Simulation summary

Within rev-vdW-DF2 on r2SCAN+rVV10 geometries, the reaction Si-N + HF → Si-F + H-N of one molecule with one Si-N bond in a-SiOCN containing 11 at.% H (Si₄₀O₄₀N₁₈C₁₀H₁₄ cell) (for one 1.77 Å bond taken as typical, with N (3-fold coordinated by Si, at 107° and 122° to the bond) displaced from the attacked Si (coordinated to 1 O, 2 N and 1 C)) (remark: the same calculation in r2SCAN+rVV10 missed its lab check on reaction energies; the glass is a bond-switching model; the molecule splits at another bond first; the attacked bond doesn't fully break) is found to have an E(product) − E(empty glass) − E(free molecule) of 0.30 eV.
The etch step *AlF + *F → AlF2(g) (the Al is an adatom, and takes F from the terrace) on RuAl(110) with 9.0 fluorine atoms per square nanometre on the terrace (A = 1.00 nm² per surface cell) was studied in RPBE//r2SCAN+rVV10 (remark: not checked against measurements; its electronic state is in doubt; r2SCAN+rVV10's magnetism here may be an artefact), where its energy of reaction to the adsorbed products, desorption energy not included equals -0.44 eV.
The reaction SiMe3(NMe2) → SiMe3* + NMe2* (SiMe3(NMe2) = (dimethylamino)trimethylsilane) on Ru(0001), with a full layer of H in fcc hollows (1.01 nm² cell) was studied in rev-vdW-DF2//r2SCAN+rVV10 (remark: not checked against measurements), where its ΔE, separated reactants → adsorbed products equals 0.77 eV.
Within ωB97M-V//r2SCAN+rVV10, the reaction N-H* + Mo(NtBu)2(NMe2)2 → N-Mo(NtBu)2(NMe2)* + HNMe2 (Mo(NtBu)2(NMe2)2 = bis(tert-butylimido)bis(dimethylamido)molybdenum) on AlN(0001) with every outermost Al atom capped, 75% by NH₂ and 25% by NH₃ (slab cell with a surface area of 1.00 nm²) (remark: not checked against measurements; the gaseous product is hardly bound there; the polar slab has an unscreened field) is found to have a ΔE, separated reactants → adsorbed products of 0.10 eV.
Within rev-vdW-DF2, breakdown of CHCC already adsorbed on copper (111) into CH* and C2* (remark: not checked against measurements) is found to have a reaction energy with each species adsorbed separately of 1.08 eV.
Within r2SCAN+rVV10, the reaction O-[C4H12NSi]* + MoO2Br2 → O-MoOBr2(O[C4H12NSi])* at a full inhibitor layer of bis(dimethylamino)dimethylsilane (bound by SiMe2(NMe2)2 + H* → SiC4H12N* + C2H7N; 1.8 per nm²) on a-Al₂O₃ (7.2 OH/nm²) (slab cell with a surface area of 1.11 nm²) (remark: not checked against measurements; one patch of a glass that a learned potential made; the slab has a lower form) is found to have a ΔE, separated reactants → adsorbed products of -0.85 eV.
Within r2SCAN+rVV10//rev-vdW-DF2, the reaction Al(C2H5)2(acac)* → Al(C2H5)(acac)* + C2H5* on Al-terminated θ-CuAl2(001) (acac: acetylacetonate) (remark: this method puts whole depositions too far uphill) is found to have a reaction energy with each species adsorbed separately of -0.29 eV.
Within r2SCAN+rVV10, the reaction Hf(NEtMe)4 → HfC12H32N4(H)* (in which the surface's O-H bond parts, with what it took from the surface in brackets; Hf(NEtMe)4 = tetrakis(ethylmethylamido)hafnium) at a full inhibitor layer of (dimethylamino)trimethylsilane (bound by SiMe3(NMe2) + H* → SiC3H9* + C2H7N; 2.5 per nm²) on amorphous HfO2 with 6.7 OH per nm² (1.19 nm² cell) (remark: not checked against measurements; a product has no bond to the surface, and might desorb; one patch of a glass that a learned potential made) is found to have a ΔE, separated reactants → adsorbed products of -0.58 eV.
Within r2SCAN+rVV10//rev-vdW-DF2, *CHC(O)CC(C)O → *CC(O)CC(C)O + *H over Mo(321) (remark: not checked against measurements) is found to have a reaction energy with each species adsorbed separately of 0.01 eV.
Within r2SCAN+rVV10, the reaction MoCl5 → MoCl4* + Cl* at a full inhibitor layer of butylphosphonic acid (bound by BuPO3H2 + OH* → PC4H10O3* + H2O; 4.5 per nm²), less one molecule per cell, on hydroxylated monoclinic ZrO₂ (-111) surface with a bridging OH density of 4.5 nm⁻² (slab cell with a surface area of 1.33 nm²) (remark: not checked against measurements; a product has no bond to the surface, and might desorb; a surface atom is drawn up, over an unknown barrier; the reference layer relaxed to a lower form) is found to have a ΔE, separated reactants → adsorbed products of -1.60 eV.
Within HSE06-D3(BJ)//r2SCAN+rVV10, the reaction Ru(tmm)(CO)3 → Ru(tmm)(CO)2* + CO (Ru(tmm)(CO)3 = tricarbonyl(trimethylenemethane)ruthenium) on dried a-SiO₂ substrate with strained Si exposed at the surface and free OH at 1.4 groups/nm² (slab cell with a surface area of 1.45 nm²) (remark: not checked against measurements; one patch of a glass that a learned potential made; the slab has a lower form) is found to have a ΔE, separated reactants → adsorbed products of 0.67 eV, an overall energy change of reaction from isolated reactants to isolated products of 0.85 eV and an E_des of the gaseous product of 0.18 eV.
Within optB88-vdW//rev-vdW-DF2, the surface reaction CH₃N(CH₃)CH₂CN(CH₃)CH₃* + O* ⟶ CH₃N(CH₂)CH₂CN(CH₃)CH₃* + OH* on the Ni(111) slab (remark: not checked against measurements) is found to have a reaction energy with each species adsorbed separately of 0.15 eV.